DFT results

Within DFT-HSE06, interstitial O near the interface of amorphous SiO2 on amorphous InGaZnO4 (3.2 Å into the amorphous InGaZnO4 from interface 2, bonded to 2 In + 1 O at charge +1, bonded to 3 In + 1 Zn at charge -2) (remark: one site in one model; one charge is only metastable; the glass itself may hold the carrier; includes a wider rearrangement of the stack; this method missed its lab check) is found to have a transition level above valence band of amorphous InGaZnO4 (0/-1) of 3.10 eV, a transition level below conduction band of amorphous InGaZnO4 (0/-1) of -0.48 eV, a transition level above valence band of amorphous SiO2 (0/-1) of 4.27 eV and a transition level below conduction band of amorphous SiO2 (0/-1) of 3.20 eV. near-interfacial V_O defect containing 2 added H atoms, a-Al$_{2}$O$_{3}$ on a-InGaZnO$_{4}$ (1.2 Å into the a-Al$_{2}$O$_{3}$ from interface 1) was studied in DFT-r2SCAN (remark: one site in one model; one charge is only metastable; the passivant doesn't stay bonded at the defect; includes a wider rearrangement of the stack; an unsure charge correction; its depth differs with its charge; the same calculation in HSE06 missed its lab check), where its transition level above valence band of amorphous InGaZnO4 (+4/+3) equals 2.40 eV and its transition level above valence band of amorphous InGaZnO4 (+4/+2) equals 1.72 eV. V_O defect in the interface region of a-HfO$_{2}$ on a-InGaZnO$_{4}$ (6.3 Å into the a-InGaZnO$_{4}$ from interface 1) was studied in HISS (remark: one site in one model; one charge is only metastable; the glass itself may hold the carrier; a nearby site is lower; a lower state of another sort isn't counted; a lower structure may be missing; the same calculation in HSE06 missed its lab check), where its transition level above valence band of amorphous InGaZnO4 (+2/+1) equals 3.77 eV.